DFT results

crystal & symmetry & system & functional & work function [eV] & measured \\
\hline
ZrTi4N6 & Cmcm & (001) surface & r²SCAN & 3.99 & - \\
Pd$_5$Ag$_2$Sn(116) surface & I4/mmm & - & r²SCAN & 4.65 & - \\
Gd$_2$Pd$_2$In(100) surface & P4/mbm & - & r²SCAN & 3.83 & - \\
BaSrZrNbO$_6$(110) surface & F-43m & - & r²SCAN+rVV10 & 2.75 & - \\
TaBeZn & Imma & (110) surface & r²SCAN & 4.01 & - \\
Zr$_2$Co$_3$Ga(10-12) surface & P6$_3$/mmc & - & r²SCAN & 3.46 & - \\
bcc Fe & Im-3m & (310) surface & r²SCAN & 4.00 & Fe (Im-3m): work function 4.67 eV \\
filled β-Mn-type Mo$_3$Ni$_2$N(100) surface & - & no spin & r²SCAN & 4.42 & - \\
Cu4MnTe4 & C2/m & (100) surface & r²SCAN & 4.95 & - \\
YPd$_5$P(113) surface & P4/mmm & - & r²SCAN & 4.44 & - \\
SrMg$_4$Ag(001) surface & Cmcm & - & r²SCAN & 3.22 & - \\
Nb2CuSi2 & P4/mbm & (310) surface & r²SCAN & 4.31 & - \\
BiCuS(001) surface & Pnma & - & r²SCAN & 4.23 & - \\
TiNbC2 & C2/m & (101) surface & r²SCAN & 3.69 & - \\
CaZrNi$_2$As$_2$(0001) surface & P6$_3$/mmc & no spin & r²SCAN+rVV10 & 2.28 & - \\
W$_{11}$Al$_4$(011) surface & P-1 & - & r²SCAN & 4.07 & - \\
YIrSi(201) surface & Pnma & - & LDA & 3.77 & - \\
GdZn3 & Pnma & (011) surface & r²SCAN & 3.61 & - \\
La$_4$Bi$_2$O(001) surface & I4/mmm & - & r²SCAN+rVV10 & 2.19 & - \\
CaPd$_2$P$_2$(110) surface & I4/mmm & - & r²SCAN+rVV10 & 3.86 & - \\
Nb4PTe4 & Pbam & (010) surface & r²SCAN+rVV10 & 4.57 & - \\
ScMo$_2$Al$_4$(101) surface & I4/mmm & - & r²SCAN & 4.60 & - \\
Pr2HoSi2 & P4/mbm & (211) surface & r²SCAN & 3.18 & - \\
Ta2Mo5 & R-3m & (11-20) surface & r²SCAN & 4.58 & - \\